{"compound": "AuSe", "system": "slab model of the (010) surface, about 8 Å thick, with Cu for the outermost Au", "method": "DFT (LDA)", "work function [eV]": 4.97}
{"compound": "calcite-type CdCO3", "method": "PBEsol+D3(BJ)", "mean electron effective mass [electron masses]": 0.59}
{"compound": "Hg2SSe", "space_group": "Cm", "system": "(010) surface, 10.6 Å film", "method": "DFT-PBE", "calculated band gap [eV]": 0.75}
{"compound": "Th8Cd3Cu", "space_group": "P422", "method": "SevenNet-0 (machine-learned potential)", "shear modulus (Hill average) [GPa]": 11.65, "Young's modulus (Hill average) [GPa]": 33.16, "highest zone-centre vibration of the computed cell [cm⁻¹]": 171.8, "energy of mixing from Th2Cu and Th2Cd in the I4/mcm structure [meV/atom]": 14.43, "Poisson's ratio (Hill average)": 0.423, "longitudinal speed of sound in a polycrystal [km/s]": 2.860}
{"compound": "SrCd", "space_group": "Pm-3m, cubic", "system": "N_i (q = 0), 32-atom cell, Sr-rich", "method": "PET-OMAD-S (machine-learned potential)", "formation energy [eV]": -0.17}
{"compound": "Ge3SSeTe", "space_group": "Cm", "system": "(010) surface, 4.0 Å film", "method": "DFT-PBE", "ionization potential [eV]": 5.02}
{"compound": "Sr2TiGeO6", "space_group": "Fm-3m, cubic", "system": "P_O, 1 in 24", "method": "DFT-r2SCAN", "net spin moment of the cell [μB]": 1, "largest spin moment on one atom [μB]": 0.278}
{"compound": "Hg4ZnSeTe4", "space_group": "R3m, rhombohedral", "method": "PET-OMat-S (machine-learned potential)", "remark": "without LO-TO splitting", "highest zone-center phonon frequency [cm⁻¹]": 168}
{"compound": "In", "space_group": "Im-3m", "system": "(110) surface, 10.8 Å film", "method": "PBE+D3", "work function [eV]": 3.72, "expt.": "In (tetragonal, In type, I4/mmm): work function 4.08 eV"}
{"compound": "GeSi2(11-20) surface", "space_group": "P3m1, trigonal", "system": "7.9 Å film, hydrogen-capped", "method": "DFT (LDA)", "remark": "doubtful: it includes the strain energy of another functional's geometry", "surface energy relative to the bulk and H2 molecules [J/m²]": 0.149}
{"compound": "Tl2SiF6", "space_group": "Fm-3m, cubic", "system": "Vac_F (q = 0), 36-atom cell", "method": "LAK", "net spin moment of the cell [μB]": 1, "largest spin moment on one atom [μB]": 0.143}
{"compound": "Hf2ZrTi2N5", "space_group": "R-3m, rhombohedral", "system": "C_N (next to 6 Hf), 5% C", "method": "DFT-PBEsol", "lattice constant a [Å]": 3.125, "lattice constant c [Å]": 37.94, "mean distance from the doped site to its 6 nearest neighbours [Å]": 2.234, "change in volume per atom [%]": 0.407}
{"compound": "monoclinic CoGe(100) surface", "system": "11.4 Å film", "method": "DFT-r2SCAN", "work function [eV]": 4.50}
{"compound": "MgSn2GeO4", "space_group": "Pm, monoclinic", "method": "DFT-r2SCAN", "hole mass (harmonic mean over directions) [m_e]": 1.082}
{"compound": "Ga3AlAs4", "space_group": "Cm, monoclinic", "method": "PBE+D3(BJ)", "remark": "doubtful: it includes the strain energy of another functional's geometry", "formation energy [eV per atom]": -0.32}
{"compound": "HgZnSSe", "space_group": "R3m", "system": "neutral S vacancy, 28-atom cell, from the pure elements", "method": "revPBE+D3(BJ)", "remark": "doubtful: it includes the strain energy of another functional's geometry", "formation energy [eV]": 1.40}
{"compound": "Na4TlF4Br", "space_group": "C2/m, monoclinic", "method": "DFT-PBEsol", "lattice constant a [Å]": 6.180, "lattice constant b [Å]": 3.569, "lattice constant c [Å]": 15.07, "density [g/cm³]": 4.563, "mean distance to the nearest neighbour [Å]": 2.478, "mean distance from F to its 6 nearest neighbours [Å]": 2.489}
{"compound": "N-phase NaNbO3(11-20) surface", "system": "5.5 Å film", "method": "DFT-PBEsol", "ionization potential [eV]": 5.85}
{"compound": "AlN(110) surface", "space_group": "Fm-3m, cubic", "system": "12.9 Å film", "method": "MEAM (force field)", "surface energy [J/m²]": 2.70}
{"compound": "WMo2Si6(001) surface", "space_group": "Immm, orthorhombic", "system": "19.2 Å film", "method": "DFT (LDA)", "work function [eV]": 4.82}
{"compound": "Y2In2AlN5", "space_group": "Imm2", "method": "DFT-PBE", "calculated band gap [eV]": 1.32}
{"compound": "HfTiIr2Si4", "space_group": "Pm", "system": "Pt substituting for Ir (site 1 of 2), 1 in 8", "method": "DFT-r2SCAN", "remark": "doubtful: it includes the strain energy of another functional's geometry", "substitution energy [eV]": -0.03}
{"compound": "W3MoSe8", "space_group": "P-6m2, hexagonal", "method": "HSE06@PBE", "calculated widest gap near the Fermi level [eV]": 1.234, "calculated gap between filled and empty levels [eV]": 1.234}
{"compound": "Au2InGa2", "space_group": "P63/mmc", "method": "DFT-PBEsol", "volume [Å³ per atom]": 19.9}
{"compound": "TaNbP2(100) surface", "space_group": "Imm2, orthorhombic", "system": "8.3 Å film", "method": "PET-MAD-S 1.6 (machine-learned potential)", "surface energy [J/m²]": 2.79}
{"compound": "InAl3N4(11-20) surface", "space_group": "P3m1, trigonal", "system": "8.0 Å film", "method": "DFT-PBEsol", "mean distance to the nearest neighbour [Å]": 1.879, "distance between the film's outermost nuclei [Å]": 7.094, "shortest distance between two atoms [Å]": 1.779}
{"compound": "Ge3C", "space_group": "P-6m2", "system": "(11-20) surface, 3.6 Å film", "method": "DFT-r2SCAN", "remark": "doubtful: it includes the strain energy of another functional's geometry", "surface energy [J/m²]": 0.28}
{"compound": "Ru3Pt(111) surface", "space_group": "Pm-3m, cubic", "system": "6.6 Å film", "method": "DFT-PBEsol", "density of states within about 0.2 eV of the Fermi level [states/eV per atom]": 1.178}
{"compound": "Bi2GeO5", "space_group": "Cmc21", "system": "Sb substituting for Ge, 1 in 4", "method": "mBJ", "net spin moment of the cell [μB]": 1, "largest spin moment on one atom [μB]": 0.231}
{"compound": "InGaAs2", "space_group": "Pm, monoclinic", "system": "As_i (q = 0), 32-atom cell, from the pure elements", "method": "MACE-MPA-0 (machine-learned potential)", "formation energy [eV]": 1.77}
{"compound": "Ti6GaAl5", "space_group": "C2/m, monoclinic", "method": "DFT-PBEsol", "volume [Å³ per atom]": 15.7}
{"compound": "Ti3MoW2Se12", "space_group": "P-62m, hexagonal", "method": "LDA+SOC", "remark": "doubtful: it includes the strain energy of another functional's geometry", "energy of mixing from TiMoSe4 and TiWSe4 in the P-6m2 structure [meV/atom]": -0.869}